DFT results

crystal  space group  theory  density ρ [g cm⁻³]  energy relative to competing phases [meV/atom]  cohesive energy E$_{c}$ [eV atom⁻¹]  N(E$_{F}$) [per eV per atom]
tetragonal RbIrAs  P4/nmm, No. 129  r2SCAN  6.29  11  4.04  0.50